Compound & Symmetry & Theory & Result & measured \\
\hline
anatase IrO2 & I41/amd & DFT-r2SCAN & density 10.30 g/cm³; cohesive energy (E$_{coh}$) 4.90 eV per atom; N(E$_{F}$) 0.578 per eV per atom & IrO2 (tetragonal, P42/mnm): density 11.66 g/cm³, cohesive energy 4.6736 eV per atom (0 K) \\
Ag$_{2}$RhSiSe$_{5}$ & #12 & r2SCAN+rVV10 & density 6.25 g/cm³; ΔE vs. competing phases 83 meV atom⁻¹; cohesive energy (E$_{coh}$) 3.70 eV per atom & - \\
bismuth aluminum oxide Bi$_{2}$AlO$_{5}$ & #2 & r2SCAN+rVV10 & net magnetic moment μ 0.00 μ_B/atom & - \\
Bi2Sn2O5 & P21 & r2SCAN+rVV10 & formation enthalpy -1.50 eV per atom & - \\